DFT results

According to PBEsol, the (110) surface of SrNiIn4 [Cmcm] (12.9 Å film) has a density of states within about 0.2 eV of the Fermi level of 0.456 states/eV per atom.
According to r2SCAN+SOC, N_i[0] in CaHf3N4 [P63/mmc] (48-atom cell) has a density of states within about 0.4 eV of the Fermi level of 0.206 states/eV per atom.
At the GAM level, a neutral Ga vacancy (site 3 of 5) in InGa5P4As2 [Cm] (36-atom cell, from the pure elements) (remark: doubtful: it includes the strain energy of another functional's geometry) shows a defect formation energy of 3.43 eV.
At the r²SCAN level, MgFeC2O6 [R-3] shows a density of states within about 0.4 eV of the Fermi level of 0.277 states/eV per atom, a spin polarisation near the Fermi level of -100 % and a largest spin moment on one atom of 3.598 μB.
According to r²SCAN, a Cs2Al2P2S(110) slab [C2/m] (11.2 Å film) has an electron affinity of 0.91 eV.
At the r²SCAN level, FeCo4Ni4 [I4/mmm] shows an energy of formation of -0.03 eV/atom.
According to HSE06, V_Se[0] (site 2 of 2) in BeZnSe2 [Pmc21] (32-atom cell) has a mean outward shift of the defect site's first shell of neighbours of -0.092 Å and a largest shift of a host atom of 0.663 Å.
At the HSE06 level, Y substituting for Ca in CaCo4P2 [P42/mnm] (1 in 4) shows a substitution energy of -1.16 eV.